Formula	Space group	System	Functional	Remark	Result
electron-impact dissociative attachment of TaF3(OH) gas forming TaF2(OH) and F⁻	-	-	B2GP-PLYP-D3(BJ)//ωB97X-D3(BJ)	not checked against measurements	thermodynamic energy threshold E_thr at 0 K 2.36 eV
missing oxygen atom in amorphous In-Ga-Zn oxide with In, Ga and Zn in the atomic ratio 1:2:1	-	sample #3, 171 atoms	HSE06 + transition-state theory with r²SCAN prefactors	a learned potential made the glass; not checked against measurements; the highest saddle's energy is only estimated; corrected for the glass's own relaxation	diffusion activation energy of the defect (charge state +2, 100–400 °C) 1.54 eV; log10 of the diffusion pre-exponential factor D0 in cm²/s, charge state +2, 100 to 400 °C -1.9
Si52N56H16 model of Si-rich a-SiN:H with 13% hydrogen content	-	reaction Si-H + H2O → Si-OH + H2 of one molecule with one Si-H bond, at one 1.49 Å bond picked for a low transition state, with the attacked Si bonded to 1 H, 2 N and 1 Si, and the leaving H to 1 Si	r²SCAN on r²SCAN+rVV10 geometries	barely checked against measurements; the glass is a bond-switching model; probably about 0.2 eV too low, to judge by coupled cluster on molecules	transition-state energy relative to the gas-phase molecule and pristine glass 0.87 eV; reaction barrier measured from the molecule's most stable state beside the bond 0.66 eV
Mo1 Si2	I4/mmm	Au_i migration	optB86b-vdW on r²SCAN geometries	not checked against measurements; may not be converged with the cell's size	E_sol of Au at the highest saddle point (μ_Au = E_bulk) 6.91 eV
a Ga vacancy with added 3 H near the interface of amorphous Al2O3 on amorphous InGaZnO4	-	0.4 Å into the amorphous InGaZnO4 from interface 1	HISS	one site in one model; shallow levels aren't counted; includes a wider rearrangement of the stack	lowest-formation-energy charge state with the Fermi level at the valence band edge of amorphous InGaZnO4 4 e; stable charge state at the CBM of amorphous InGaZnO4 0.00 e
a free-standing (010) film of 6 cation layers cut from monoclinic (P21/c) ZrO2	-	with 2 H2O taken up on each face per 27 Å² cell	r²SCAN on r²SCAN+rVV10 geometries	the same calculation in r2SCAN+rVV10 missed its lab check	specific surface energy (mean of both faces, relative to the crystal and free H2O at 0 K) -0.18 J/m2; adsorption energy per H2O relative to the bare film (negative if favorable) -1.310 eV
Al1 N1	-	C at the N position, defect charge -1, conc. 1E20 cm-3, temp. 300 K, relaxation-time approx., w/o free-carrier scattering	PBEsol (partly with r²SCAN force constants) + T-matrix and Boltzmann transport	the same calculation in r2SCAN missed its lab check on dopants that give free carriers; the defect's scattering is probably a little low; the change in the bonds probably reaches beyond the atoms calculated	cut-off frequency below which phonon modes account for 50% of the lattice heat conduction 4.7 THz; phonon mean free path (MFP) at which cumulative κ reaches 50% of the total 270 nm
Ta(CH3C(CH2)CH3)(CH3)3Cl* on Al-terminated Al3Ta(110)	-	-	RPBE//rev-vdW-DF2	the same calculation in rev-vdW-DF2 missed its lab check	formation energy referenced to solid Ta and gas-phase CH4, HCl and H2 6.80 eV
CoSi(100) slab with one As atom substituted at the Co site 0.1 Å below its Co/Si-terminated surface	-	-	BEEF-vdW on rescaled rev-vdW-DF2 geometries	the same calculation in rev-vdW-DF2 missed its lab check on pure metals; metastable, as the impurity lies lower away from the site	E_segr from a like site at 4.3 Å depth to this site (negative if exothermic) -4.00 eV
L12 Al3Sc	-	Ti at the Al position	DFT-r2SCAN	not checked against measurements	minimum principal component of the elastic dipole tensor (positive = expansive) 2.2 eV; intermediate principal elastic dipole component (sign convention: positive = expansive) 2.2 eV; P1 (elastic dipole principal values ordered P1 ≥ P2 ≥ P3, positive for dilatation of the crystal) 6.2 eV
monoclinic HfO2	P21/c	Ag on Hf's site, net spin 1 μB at charge -2 and 0 μB at charge -3	DD-r²SCAN	the host also self-traps holes; such barriers missed their lab check, and real ones can be far lower	Marcus activation energy for hole capture by the defect in charge state -3 0.98 eV
β-Si3N4(0001) slab carrying 6.0 OH and 6.0 NH surface groups per nm²	-	reaction O-[C3H9Si]* + Hf(NMe2)4 → O-Hf(NMe2)3* + [C3H9Si]NMe2 (Hf(NMe2)4 = tetrakis(dimethylamido)hafnium) at a full inhibitor layer of (dimethylamino)trimethylsilane (bound by SiMe3(NMe2) + H* → SiC3H9* + C2H7N; 2.0 per nm²), at a gas pressure of 10 Pa, in a 1.50 nm² simulation cell	transition-state theory on r²SCAN+rVV10	not checked against measurements; from a constrained structure, not a true saddle; the slab has a lower form; with estimated vibrations	log10 of the net rate per site in s⁻¹ at 150 °C, ignoring competing reactions -24.7; log10 of the net rate per site in s⁻¹ at 250 °C, ignoring competing reactions -20.5; log10 of the net rate per site in s⁻¹ at 350 °C, ignoring competing reactions -17.7